Zr2ZnN (Cmcm); HISS; computed band gap: 0.00 eV
AlCo₂Fe (No. 139); r2SCAN+rVV10; computed band gap: 0.00 eV